DFT results

formula; space group; case; functional; remark; result
tetragonal WGe2; I4/mmm, no. 139; Bi_Ge, 1 in 18; r2SCAN meta-GGA; -; "unit-cell edge length a 3.350 Å; lattice parameter c 8.298 Å; avg. dopant–NN distance (10 neighbors) 2.824 Å; ΔV/V (per-atom volumes) 2.996 %"
cubic ZrN; -; F_N, 1 in 16; DFT (PBEsol); -; ΔE_sub 0.40 eV
Ag2Na2Cl3Br; Pmm2; neutral Cl-on-Br antisite, under +2.4% of biaxial strain in the (001) plane (on the ordered crystal's own axes), 32-atom cell; DFT (PBE); -; "avg. 1NN radial relaxation around the defect (+ outward, − inward) -0.074 Å; greatest distance moved by any host atom 0.097 Å"
orthorhombic VHfN2; Pmmn, no. 59; (001) slab, 5.1 Å film; r2SCAN meta-GGA; -; computed VBM–CBM gap 0.00 eV
Al4Sr; -; (100)-oriented film, about 9 Å thick, with Ba for the outermost Sr; PBE+D4; -; electron work function 3.53 eV
monoclinic WZnSr2O6; P21/c, no. 14; (010) slab, 8.4 Å film; PBE0@PBE; -; computed VBM–CBM gap 4.89 eV
rhombohedral MgGeO3; R32, no. 155; Ge_Mg[0], 40-atom cell, from the pure elements; r2SCAN meta-GGA; doubtful: it includes the strain energy of another functional's geometry; defect formation enthalpy ΔHf 5.80 eV
orthorhombic ordered Ge0.5Si0.5O2; P21212, no. 18; Al_Ge, 1 in 4; DFT (PBE); -; "unit-cell edge length a 4.209 Å; unit cell dimension b 4.681 Å; lattice parameter c 5.270 Å; avg. dopant–NN distance (6 neighbors) 1.903 Å; ΔV/V (per-atom volumes) -0.418 %"